{"compound": "P3_121 Te(10-10) with a P4/mmm Sr2Nb5O9(001) overlayer", "method": "r2SCAN+rVV10 with HSE06 band edges", "remark": "this method failed a lab check: a barrier's change between two metals on one substrate", "n-type Schottky barrier height [eV]": 0.0544, "p-type Schottky barrier height [eV]": 0.357}
{"compound": "NiAl(110) on AlF3(10−10) (rhombohedral trifluoride structure)", "method": "r2SCAN+rVV10 with HSE06 band edges", "n-type Schottky barrier height [eV]": 2.29}